- LaAg8Zn4 [No. 12], neutral Ag-on-Zn antisite, 26-atom supercell, elemental reference states: HSE06 (remark: doubtful: it includes the strain energy of another functional's geometry) formation enthalpy 0.35 eV
- AgAl4 [I4/mmm], Cd substituting for Ag, 1 in 5: vdW-DF2 (remark: doubtful) DOS near EF (about ±0.4 eV) 0.385 states/eV per atom